Calculated properties

When interstitial C at the C core of the 90° Shockley partial in SiC [F-43m, #216] (Burgers vector 1/6⟨112⟩, line along ⟨110⟩, glide plane (111), core structure: glide set, with the double-period reconstruction, one defect per 12.3 Å of line) is calculated with dielectric-dependent r2SCAN hybrid on r2SCAN geometries (remark: the same calculation in r2SCAN missed its lab check in Si), the dislocation binding energy with the Fermi level at the middle of the band gap, positive if attractive, defect charge +1 in the bulk and 0 at the dislocation core is 5.18 eV.

We ran HSE06 on r2SCAN geometries on Al_Ga at the Ga core of the 30° Shockley partial dislocation in GaAs [F-43m, #216] (Burgers vector 1/6⟨112⟩, line along ⟨110⟩, glide plane (111), core structure: glide set, with its core atoms paired along the line, one defect per 16.0 Å of line) (remark: the same calculation in r2SCAN missed its lab check in Si) and found that its dislocation binding energy of the defect with charge 0, positive if attractive is 0.04 eV.

When interstitial Zn at the 90° Shockley partial in Si [Fd-3m] (Burgers vector 1/6⟨112⟩, line along ⟨110⟩, glide plane (111), core structure: glide set, with the single-period reconstruction, one defect per 15.4 Å of line) is calculated with r²SCAN (remark: this method missed its lab check; the clean core has a lower form, which was corrected for), the defect–dislocation binding energy at E_F = E_V + 0.08 eV, positive for attraction is 0.72 eV and the defect–dislocation binding energy at E_F = E_V + 0.59 eV, positive for attraction is 0.99 eV.

We ran HSE06 on r2SCAN geometries on titanium replacing germanium at the Shockley partial of 90° character in Ge [Fd-3m, #227] (Burgers vector 1/6⟨112⟩, line along ⟨110⟩, glide plane (111), core structure: glide set, with the single-period reconstruction, one defect per 16.1 Å of line) (remark: the same calculation in r2SCAN missed its lab check in Si; the clean core has a lower form, which was corrected for; an electronic state is unsure) and found that its dislocation binding energy with the Fermi level at the middle of the band gap, positive if attractive, defect charge -1 in the bulk and 0 at the dislocation core is 1.23 eV, its dislocation binding energy of the defect with charge 0, positive if attractive is 1.24 eV and its dislocation binding energy of the defect with charge -1, positive if attractive is 1.23 eV.

When Ni on Al's site at the threading edge (a-type) dislocation in AlN [P63mc] (Burgers vector 1/3⟨11-20⟩, line along [0001], glide plane (1-100), core structure: 4 ring, one defect per 10.0 Å of line) is calculated with r²SCAN (remark: this method missed its lab check in Si; the clean core has a lower form, which was corrected for; the core shifts or is rebuilt, so it depends on the defects' spacing), the defect–dislocation binding energy at E_F = E_V + 0.56 eV, positive for attraction is 1.43 eV and the defect–dislocation binding energy at E_F = E_V + 3.09 eV, positive for attraction is 1.61 eV.

We ran HSE06 on r2SCAN geometries on B_Al at the Al core of the 30° Shockley partial dislocation in AlAs [F-43m, #216] (Burgers vector 1/6⟨112⟩, line along ⟨110⟩, glide plane (111), core structure: glide set, with its core atoms paired along the line, one defect per 16.1 Å of line) (remark: the same calculation in r2SCAN missed its lab check in Si) and found that its defect–dislocation binding energy at E_F = E_V + 0.86 eV, positive for attraction is 0.69 eV and its defect–dislocation binding energy at E_F = E_V + 1.83 eV, positive for attraction is 0.69 eV.

When interstitial H at the 90° Shockley partial in C [Fd-3m] (Burgers vector 1/6⟨112⟩, line along ⟨110⟩, glide plane (111), core structure: glide set, with the double-period reconstruction, one defect per 10.1 Å of line) is calculated with r²SCAN (remark: this method missed its lab check in Si), the dislocation binding energy of the defect with charge 0, positive if attractive is 2.89 eV, the dislocation binding energy of the defect with charge +1, positive if attractive is 2.41 eV and the dislocation binding energy of the defect with charge -1, positive if attractive is 3.40 eV.

When Cd on Ga's site at the Ga core of the 30° Shockley partial in GaSb [F-43m] (Burgers vector 1/6⟨112⟩, line along ⟨110⟩, glide plane (111), core structure: glide set, with its core atoms paired along the line, one defect per 17.3 Å of line) is calculated with r²SCAN (remark: this method missed its lab check in Si; includes the potential of a charged line, which depends on the cell), the dislocation binding energy of the defect with charge -1, positive if attractive is 0.18 eV.

We ran dielectric-dependent r2SCAN hybrid on r2SCAN geometries on interstitial Be at the core of the 30° Shockley partial dislocation with P core atoms in InP [F-43m, #216] (Burgers vector 1/6⟨112⟩, line along ⟨110⟩, glide plane (111), core structure: glide set, with its core atoms paired along the line, one defect per 16.7 Å of line) (remark: the same calculation in r2SCAN missed its lab check in Si) and found that its dislocation binding energy with the Fermi level at the middle of the band gap, positive if attractive, defect charge +2 in the bulk and 0 at the dislocation core is 1.79 eV.

We ran RPBE on PBEsol geometries on W solute substituting for Pt at the 60° dislocation with Burgers vector 1/2⟨110⟩ in Pt [Fm-3m, #225] (b = 1/2⟨110⟩, line direction ⟨110⟩, slip plane (111), defect spacing of 8.3 Å along the line) (remark: the same calculation in r2SCAN missed its lab check in other metals; only the best place tried, as it's hardly bound or is repelled) and found that its defect–dislocation binding energy, positive for attraction is -0.01 eV.

We ran dielectric-dependent r2SCAN hybrid on r2SCAN geometries on substitutional Si on the Ga site at the Ga core of a Lomer dislocation in GaP [F-43m, #216] (Burgers vector 1/2⟨110⟩, line along ⟨110⟩, glide plane (001), core structure: 5/7 ring, one defect per 15.4 Å of line) (remark: the same calculation in r2SCAN missed its lab check in Si; includes the potential of a charged line, which depends on the cell; the crystal between the cell's cores is strongly sheared) and found that its dislocation binding energy of the defect with charge +1, positive if attractive is 1.17 eV.

We ran dielectric-dependent r2SCAN hybrid on r2SCAN geometries on Li on Ga's site at the threading edge (a-type) dislocation in GaN [P63mc] (Burgers vector 1/3⟨11-20⟩, line along [0001], glide plane (1-100), core structure: 8 ring, one defect per 10.4 Å of line) (remark: the same calculation in r2SCAN missed its lab check in Si; the clean core has a lower form, which was corrected for) and found that its dislocation binding energy of the defect with charge -2, positive if attractive is 1.65 eV.

We ran HSE06 on r2SCAN geometries on substitutional O on the S site at a perfect screw dislocation in ZnS [F-43m, #216] (Burgers vector 1/2⟨110⟩, line along ⟨110⟩, core structure: shuffle set, in the middle of a six-membered ring, one defect per 15.2 Å of line) (remark: the same calculation in r2SCAN missed its lab check in Si; the core shifts or is rebuilt, so it depends on the defects' spacing) and found that its dislocation binding energy of the defect with charge 0, positive if attractive is 0.34 eV.

When substitutional Na on the Zn site at a perfect screw dislocation in ZnTe [F-43m, #216] (b = 1/2⟨110⟩, line direction ⟨110⟩, lowest-energy core structure found, one defect per 17.3 Å of line) is calculated with r²SCAN (remark: this method missed its lab check in Si), the defect–dislocation binding energy at E_F = E_V + 0.12 eV, positive for attraction is 1.17 eV and the defect–dislocation binding energy at E_F = E_V + 1.45 eV, positive for attraction is 0.84 eV.

When Cr_Nb at the 1/2⟨111⟩ screw dislocation in Nb [Im-3m, #229] (dislocation with b = 1/2⟨111⟩ lying along ⟨111⟩, defect–image distance 8.5 Å along the line) is calculated with RPBE on PBEsol geometries (remark: the same calculation in r2SCAN missed its lab check in other metals; only the best place tried, as it's hardly bound or is repelled), the defect–dislocation binding energy, positive for attraction is 0.03 eV.

When substitutional Ge on the As site at the B-core 90° Shockley partial in BAs [F-43m, #216] (Burgers vector 1/6⟨112⟩, line along ⟨110⟩, glide plane (111), core structure: glide set, with the double-period reconstruction, one defect per 13.5 Å of line) is calculated with dielectric-dependent r2SCAN hybrid on r2SCAN geometries (remark: the same calculation in r2SCAN missed its lab check in Si; only the best place tried, as it's hardly bound or is repelled; includes the potential of a charged line, which depends on the cell), the dislocation binding energy of the defect with charge -1, positive if attractive is -0.11 eV.